[PBE] MoNi2Sn (space group Fm-3m), (001) biaxial strain, ε = +0.5%: total magnetic moment per atom = 0.31 Bohr magnetons per atom
[PBEsol] Fe2BiAsO6 (space group R3), (0001) plane strained biaxially by +3%, remaining dimensions unchanged: total magnetic moment per atom = 0.60 Bohr magnetons per atom
[AM05] HfV (space group P-6m2), at 5 GPa: total magnetic moment per atom = 0.51 Bohr magnetons per atom
[PBEsol] Fe2Co3Ag3 (space group P4mm), +0.75% axial strain in the [001] direction: total magnetic moment per atom = 1.28 Bohr magnetons per atom